{"formula": "H2O(ads) → OH(ads) + H(ads) on Ru(10-15) at a C2H5 precoverage of 5.9 nm⁻²", "case": "1.35 nm² cell", "xc": "rev-vdW-DF2", "remark": "this method missed its lab check on clean surfaces' barriers; the layer has a lower arrangement that the search missed; the search may have missed a lower arrangement of the layer; it binds differently on the clean surface", "energy of the transition state less that on the clean surface, both relative to the gas [eV]": 0.62}
{"formula": "elementary step H2O* ⟶ OH* + H* on a Rh(111) surface precovered with hexafluoroacetylacetonate at 1.3 nm⁻²", "case": "1.57 nm² cell, hfac: hexafluoroacetylacetonate", "xc": "RPBE//rev-vdW-DF2", "remark": "the clean surface's cell may differ in width", "energy of the transition state less that on the clean surface, both relative to the gas [eV]": 0.00}
{"formula": "surface Al(CH3)2Cl splitting into Al(CH3)Cl and CH3, all adsorbed, on Al/Sc-terminated Al3Sc(111) precovered with 7.7 Br per nm²", "case": "1.16 nm² cell", "xc": "RPBE//rev-vdW-DF2", "remark": "it binds differently on the clean surface", "energy of the transition state less that on the clean surface, both relative to the gas [eV]": 3.13}
{"formula": "the reaction Ir(Me-amd)(CO)2* → Ir(Me-amd)(CO)* + CO* on Ir(111) precovered with 7.4 Si per nm²", "case": "1.61 nm² cell, Me-amd: N,N'-dimethylacetamidinate", "xc": "RPBE//rev-vdW-DF2", "remark": "the barrier may be far too high, as the path may not begin at the reactant's lowest pose; it binds differently on the clean surface", "energy of the transition state less that on the clean surface, both relative to the gas [eV]": 0.90}
{"formula": "reaction Ni(iPr-amd)2* → Ni(CH3CH(CH2)NC(CH3)NCH(CH3)CH3)(iPr-amd)* + H* on Al/Ni-terminated NiAl(110) precovered with 21.9 Ni per nm²", "case": "1.64 nm² cell, iPr-amd: N,N'-diisopropylacetamidinate", "xc": "optB88-vdW//rev-vdW-DF2", "remark": "the same calculation in rev-vdW-DF2 missed its lab check on clean surfaces' barriers; the barrier may be far too high, as the path may not begin at the reactant's lowest pose; the surface itself rearranges; the program warned about an electronic state; the clean surface was searched harder than the layer; it binds differently on the clean surface", "energy of the transition state less that on the clean surface, both relative to the gas [eV]": -2.27}
{"formula": "the reaction SiCl4* → SiCl3* + Cl* on Co/Si-terminated CoSi(100) precovered with 1.9 (Cp) per nm²", "case": "1.56 nm² cell", "xc": "RPBE//rev-vdW-DF2", "remark": "DFT didn't follow the whole path; the clean surface's cell may differ in width", "energy of the transition state less that on the clean surface, both relative to the gas [eV]": -0.07}
{"formula": "reaction SiF* → F* + Si* on Si-terminated tetragonal WSi2(112) precovered with 16.9 Si per nm²", "case": "1.24 nm² cell", "xc": "r2SCAN+rVV10//rev-vdW-DF2", "remark": "the same calculation in rev-vdW-DF2 missed its lab check on clean surfaces' barriers; the layer has a lower arrangement that the search missed; the surface itself rearranges; counts from the reactant's rearranged layer", "energy of the transition state less that on the clean surface, both relative to the gas [eV]": 0.05}
{"formula": "Si2Cl6* → SiCl2SiCl3* + Cl* over Si-terminated tetragonal MoSi2(112) in the presence of 8.1 CO per nm²", "case": "1.24 nm² cell", "xc": "r2SCAN+rVV10//rev-vdW-DF2", "remark": "the same calculation in rev-vdW-DF2 missed its lab check on clean surfaces' barriers; the layer has a lower arrangement that the search missed; the surface itself rearranges; the layer rearranges into a lower form than its reference; may include a further rebuilding of the surface; only an estimate, as no saddle converged; the clean surface's value is doubtful; it binds differently on the clean surface", "energy of the transition state less that on the clean surface, both relative to the gas [eV]": 1.41}